Computed values

Calculations on AgCuMgSiS4 (110) (I-4, No. 82) (slab: large) with the study of adsorption in HSE06 (starting from r²SCAN's structures) yield an adsorption energy of N2 by HSE06 of -0.40 eV.